| Formula | Space group | System | Theory | Remark | Result | lab value |
|---|---|---|---|---|---|---|
| rhombohedral Au$_{3}$AsS$_{3}$ | R3m | - | GGA-PBE | - | directional harmonic mean hole mass ⟨1/m$_{h}$*⟩⁻¹ 1.345 mₑ | - |
| MgZnTi2O6 | C2/c | - | rSCAN | - | directional harmonic mean hole mass ⟨1/m$_{h}$*⟩⁻¹ 3.501 mₑ | - |
| monoclinic Zn$_{4}$S$_{3}$O | Cm | (010)-plane biaxial strain: +2.4% | GGA-PBE | - | directional harmonic mean hole mass ⟨1/m$_{h}$*⟩⁻¹ 0.365 mₑ | - |
| monoclinic In$_{5}$GaP$_{3}$As$_{3}$ | Cm | - | GGA-PBE | doubtful: the gap is so narrow that the bands may be inverted | directional harmonic mean hole mass ⟨1/m$_{h}$*⟩⁻¹ 0.052 mₑ | - |
| rhombohedral LuGaAl$_{2}$O$_{6}$ | R3 | - | PBE+D3 | - | directional harmonic mean hole mass ⟨1/m$_{h}$*⟩⁻¹ 3.073 mₑ | - |
| Sn$_{3}$SSe$_{5}$ | - | nanosheet | r²SCAN | - | directional harmonic mean hole mass ⟨1/m$_{h}$*⟩⁻¹ 0.404 mₑ | - |
| Pb2ZrTiO6 | P4mm | +1.5% uniaxial strain along [100] | GGA-PBEsol | doubtful | directional harmonic mean hole mass ⟨1/m$_{h}$*⟩⁻¹ 0.502 mₑ | - |
| monoclinic GeSi$_{2}$N$_{4}$ | Pm | +3% [100] uniaxial strain | GFN1-xTB (tight binding) | - | directional harmonic mean hole mass ⟨1/m$_{h}$*⟩⁻¹ 1.968 mₑ; strain energy per atom 5.307 meV per atom; longitudinal stress in uniaxial tension (+) or compression (−) 4.990 GPa | - |
| cubic tricesium antimonide | - | -3% [110] uniaxial strain | PBE+rVV10L | doubtful | directional harmonic mean hole mass ⟨1/m$_{h}$*⟩⁻¹ 0.663 mₑ | - |
| rock-salt silver monobromide | Fm$\bar{3}$m | (111)-plane biaxial strain: -1% | GGA-PBEsol | doubtful | directional harmonic mean hole mass ⟨1/m$_{h}$*⟩⁻¹ 0.490 mₑ | unstrained AgBr (Fm-3m): hole mass = 1.11 m_e (weighted average) |
| Mg3Al2O6 | R3m | -0.8% biaxial strain in the (0001) plane | GGA-PBEsol | doubtful | directional harmonic mean hole mass ⟨1/m$_{h}$*⟩⁻¹ 4.012 mₑ | - |
| ZrNBr (zirconium nitride bromide) | - | nanosheet, strained -2% along both in-plane axes | RPBE | - | directional harmonic mean hole mass ⟨1/m$_{h}$*⟩⁻¹ 1.941 mₑ; strain energy per atom 10.80 meV per atom; average in-plane stress (tensile positive) -4.426 N/m | - |
| triclinic Na$_{6}$AsPS$_{4}$Se$_{4}$ | P1 | (001)-plane biaxial strain: -1% | GGA-PBEsol | - | directional harmonic mean hole mass ⟨1/m$_{h}$*⟩⁻¹ 0.811 mₑ; strain energy per atom 0.866 meV per atom; average in-plane stress (tensile positive) -0.458 GPa | - |
| LiBiBr$_{4}$ | - | nanosheet, strained +1% along both in-plane axes | GLLB-SC | doubtful | directional harmonic mean hole mass ⟨1/m$_{h}$*⟩⁻¹ 1.089 mₑ | - |
| cubic Mg$_{4}$TiSiO$_{8}$ | F$\bar{4}$3m | - | GGA-PBEsol | - | directional harmonic mean hole mass ⟨1/m$_{h}$*⟩⁻¹ 2.165 mₑ; Voigt–Reuss–Hill shear modulus 94.36 GPa; polycrystalline Young's modulus (Hill) 239.0 GPa; C11 281.3 GPa; C12 115.4 GPa | - |
| tetragonal Zn$_{4}$GeSiO$_{8}$ | I$\bar{4}$ | - | r²SCAN | doubtful | directional harmonic mean hole mass ⟨1/m$_{h}$*⟩⁻¹ 2.969 mₑ | - |
| hexagonal InNbC$_{2}$ | P6$_{3}$mc | (0001)-plane biaxial strain: -1.5% | GGA-PBEsol | - | directional harmonic mean hole mass ⟨1/m$_{h}$*⟩⁻¹ 0.776 mₑ; strain energy per atom 6.168 meV per atom; average in-plane stress (tensile positive) -4.321 GPa | - |
| tetragonal TiO$_{2}$ (titanium(IV) oxide) | P4$_{2}$/nmc | - | GGA-PBEsol | doubtful | directional harmonic mean hole mass ⟨1/m$_{h}$*⟩⁻¹ 1.132 mₑ | TiO2 (anatase, I41/amd): hole mass = 0.8 m_e |
| tetragonal SrPbZr$_{2}$O$_{6}$ | I$\bar{4}$2m | +3% biaxial strain in (001), no Poisson relaxation | mBJ | - | directional harmonic mean hole mass ⟨1/m$_{h}$*⟩⁻¹ 1.971 mₑ | - |
| orthorhombic BaPbHf$_{2}$O$_{6}$ | Pmm2 | - | GGA-PBEsol | - | directional harmonic mean hole mass ⟨1/m$_{h}$*⟩⁻¹ 0.680 mₑ | - |
| rhombohedral ScInN$_{2}$ | R$\bar{3}$m | -0.8% [0001] uniaxial strain | GGA-PBEsol | doubtful | directional harmonic mean hole mass ⟨1/m$_{h}$*⟩⁻¹ 0.400 mₑ | - |
| monoclinic CaZrO$_{3}$ (calcium zirconium trioxide) | Cm | (010)-plane biaxial strain: -2.4% | GGA-PBE | doubtful | directional harmonic mean hole mass ⟨1/m$_{h}$*⟩⁻¹ 3.952 mₑ | - |
| SnSi5C6 | C2 | - | GFN1-xTB (tight binding) | - | directional harmonic mean hole mass ⟨1/m$_{h}$*⟩⁻¹ 0.793 mₑ | - |
| LiCuCl2 | R-3m | - | r²SCAN | - | directional harmonic mean hole mass ⟨1/m$_{h}$*⟩⁻¹ 2.038 mₑ | - |
| trigonal Sn$_{3}$BrI$_{5}$ | P3m1 | - | r²SCAN+rVV10 | - | directional harmonic mean hole mass ⟨1/m$_{h}$*⟩⁻¹ 1.344 mₑ; Voigt–Reuss–Hill shear modulus 7.19 GPa; polycrystalline Young's modulus (Hill) 18.65 GPa; C11 28.99 GPa; C12 11.43 GPa | - |
| orthorhombic GaAlN$_{2}$ | Pmn2$_{1}$ | +1.6% biaxial strain in (001), no Poisson relaxation | GGA-PBE | - | directional harmonic mean hole mass ⟨1/m$_{h}$*⟩⁻¹ 0.549 mₑ; strain energy per atom 7.852 meV per atom; average in-plane stress (tensile positive) 6.948 GPa | - |
| trigonal ScGe$_{2}$SbTe$_{5}$ | P3m1 | - | vdW-DF-cx | - | directional harmonic mean hole mass ⟨1/m$_{h}$*⟩⁻¹ 0.109 mₑ | - |
| rhombohedral ScBi$_{2}$FeO$_{6}$ | R3 | (0001)-plane biaxial strain: +2% | LDA | not the ground state; doubtful | directional harmonic mean hole mass ⟨1/m$_{h}$*⟩⁻¹ 3.384 mₑ | - |
| monoclinic Pb$_{3}$SnO$_{4}$ | Pm | +2% biaxial strain in (001), no Poisson relaxation | rev-vdW-DF2 | doubtful | directional harmonic mean hole mass ⟨1/m$_{h}$*⟩⁻¹ 1.066 mₑ | - |
| rhombohedral PbCdSe$_{2}$ | R$\bar{3}$m | - | GGA-PBE | - | directional harmonic mean hole mass ⟨1/m$_{h}$*⟩⁻¹ 0.355 mₑ | - |
| rhombohedral MnTi$_{2}$PbO$_{6}$ | R3 | - | GGA-PBEsol | doubtful | directional harmonic mean hole mass ⟨1/m$_{h}$*⟩⁻¹ 3.860 mₑ | - |
| rhombohedral Na$_{2}$TaSbO$_{6}$ | R$\bar{3}$ | - | r²SCAN | - | directional harmonic mean hole mass ⟨1/m$_{h}$*⟩⁻¹ 2.598 mₑ | - |